r2SCAN+rVV10 run on Ba5BiP2 (I4/mcm) finished: volume = 38.1 Å³ per atom